{"formula": "ZrTa4Mo", "sg": "Amm2", "case": "+1.5% biaxial strain in the (010) plane", "xc": "WC", "density of states within about 0.2 eV of the Fermi level [states/eV per atom]": 1.324}
{"formula": "RhGe₂", "sg": "Fm-3m", "xc": "AM05", "density of states within about 0.2 eV of the Fermi level [states/eV per atom]": 0.402, "mean Fermi velocity [10⁵ m/s]": 7.491, "shear modulus (Hill average) [GPa]": 20.59, "Young's modulus (Hill average) [GPa]": 58.91, "elastic constant C11 [GPa]": 165.2, "elastic constant C12 [GPa]": 130.6}
{"formula": "Hf₃Te₂", "sg": "I4/mmm", "case": "under biaxial strain of -1.2% in the (001) plane", "xc": "rVV10", "density of states within about 0.2 eV of the Fermi level [states/eV per atom]": 0.489, "energy relative to the unstrained cell [meV/atom]": 4.116, "mean in-plane stress, positive in tension [GPa]": -2.377}
{"formula": "MoCoPd₂", "sg": "P4/mmm", "xc": "MS1", "density of states within about 0.2 eV of the Fermi level [states/eV per atom]": 1.144, "mean Fermi velocity [10⁵ m/s]": 2.642, "spin polarisation near the Fermi level [%]": 18.29, "largest spin moment on one atom [μB]": 1.697}